Calculated properties

r2SCAN gives a Ga atom (bonded to 4 O at 1.79 to 1.91 Å) in amorphous In-Ga mixed oxide with a molar In-to-Ga ratio of 1:2 (quenched structure 8, no defects) (remark: such values missed their lab check; a learned potential made the glass; the sign means little, as η is near 1) a ⁷¹Ga quadrupole coupling C_Q (eQV_zz/h) of 11.8 MHz and an electric field gradient asymmetry parameter of 0.92.

r2SCAN predicts that a Ga atom (with a share of the trapped electrons; neighbours O at 1.88, 1.91 and 1.96 Å; nearest metal Zn at 2.36 Å; 3.47 Å from the defect) at interstitial H (charge -1; as a hydroxyl; nearest metals Zn at 2.2 Å, Ga at 2.6 Å, Ga at 2.7 Å, Ga at 2.8 Å and Ga at 2.9 Å) in amorphous Ga-Zn mixed oxide with a molar Ga-to-Zn ratio of 5:1 (remark: such values missed their lab check; a learned potential made the glass; metals trap two of the electrons; includes a lasting rearrangement of the glass) has a ⁷¹Ga quadrupole coupling C_Q (eQV_zz/h) of -29.6 MHz and an electric field gradient asymmetry parameter of 0.26.

LAK on r2SCAN geometries gives a Ga atom (bonded to 4 O; 3.36 Å from the defect) at interstitial H (charge -1; as a hydroxyl; nearest metals Ga at 2.4 Å, Ga at 2.6 Å, Ga at 3.0 Å, Ga at 3.4 Å and Ga at 3.4 Å) in amorphous Ga2O3 (remark: such values missed their lab check; a learned potential made the glass; metals trap two of the electrons; includes a lasting rearrangement of the glass) a ⁷¹Ga quadrupole coupling C_Q (eQV_zz/h) of -10.6 MHz.

r2SCAN gives a Ga atom (bonded to 4 O; 3.89 Å from the defect) at an O vacancy (charge +2; the missing O was bonded to 2 Ga and 1 Zn; nearest metals Ga at 1.9 Å, Zn at 2.1 Å, Ga at 2.6 Å, Ga at 3.4 Å and Ga at 3.4 Å) in amorphous In-Ga-Zn oxide (In:Ga:Zn = 1:4:1) (remark: such values missed their lab check; a learned potential made the glass; includes a lasting rearrangement of the glass) a ⁷¹Ga quadrupole coupling C_Q (eQV_zz/h) of 17.1 MHz and an electric field gradient asymmetry parameter of 0.41.

LAK on r2SCAN geometries gives a Ga atom (bonded to 4 O; 2.70 Å from the defect) at interstitial H (charge -1; as a hydroxyl; nearest metals Ga at 2.5 Å, Zn at 2.5 Å, Zn at 2.5 Å, Zn at 2.6 Å and Ga at 2.7 Å) in amorphous Ga-Zn oxide (Ga:Zn = 2:1) (remark: such values missed their lab check; a learned potential made the glass; metals trap two of the electrons; includes a lasting rearrangement of the glass) a ⁷¹Ga quadrupole coupling C_Q (eQV_zz/h) of 10.1 MHz.

LAK on r2SCAN geometries predicts that a Ga atom (bonded to 4 O; to 5 O without the defect; 3.67 Å from the defect) at an O vacancy (charge 0; the missing O was bonded to 3 Ga; nearest metals Ga at 1.5 Å, Ga at 1.8 Å, Ga at 2.4 Å, Ga at 2.9 Å and In at 3.6 Å) in amorphous In-Ga mixed oxide with a molar In-to-Ga ratio of 1:5 (remark: such values missed their lab check; a learned potential made the glass) has a ⁷¹Ga quadrupole coupling C_Q (eQV_zz/h) of 29.3 MHz.

r2SCAN gives a Ga atom (bonded to 4 O at 1.81 to 1.90 Å) in a-InGaZnO (In:Ga:Zn = 2:3:1) (quenched structure 8, no defects) (remark: such values missed their lab check; a learned potential made the glass) a ⁷¹Ga quadrupole coupling C_Q (eQV_zz/h) of -20.1 MHz and an electric field gradient asymmetry parameter of 0.39.

HSE06 on r2SCAN geometries predicts that a Ga atom (bonded to 3 O and 1 H; to 4 O without the defect; 1.79 Å from the defect) at an O vacancy holding one H (charge +1; as H on metal; the missing O was bonded to 2 In and 2 Ga; nearest metals Ga at 1.8 Å, Ga at 2.1 Å, In at 2.5 Å, In at 2.6 Å and In at 3.6 Å) in a-InGaZnO (In:Ga:Zn = 3:2:1) (remark: such values missed their lab check; a learned potential made the glass) has a ⁷¹Ga quadrupole coupling C_Q (eQV_zz/h) of -38.3 MHz.